Simulation summary

crystal	case	method	remark	energy of the transition state relative to the gas-phase reactant [eV]
the reaction CH3CCH* → CH2CCH* + H* on N/Ti-terminated TiN(100)	-	RPBE//rev-vdW-DF2	-	1.30
the reaction C2H2* → 2 CH* on Rh(111) precovered with 11.9 O per nm²	1.01 nm² cell	RPBE//rev-vdW-DF2	the layer rearranges into a higher form than its reference, and a lower one may exist; any barrier to entering the layer is left out	0.92
reaction Ru(PhEt)(chd)* → Ru(chd)* + PhEt* on Ru(0001) precovered with 10.1 H per nm²	1.59 nm² cell, PhEt: ethylbenzene, chd: 1,3-cyclohexadiene	optB88-vdW//rev-vdW-DF2	the same calculation in rev-vdW-DF2 missed its lab check on clean surfaces' barriers; the search may have missed a lower arrangement of the layer; the path may rise further; any barrier to entering the layer is left out; only an estimate, as no saddle converged	-0.24
SiBr₃CH₃(a) → SiBr₃(a) + CH₃(a) on the Si-terminated (111) surface of TiSi₂ with the C54 structure	-	RPBE//rev-vdW-DF2	-	2.08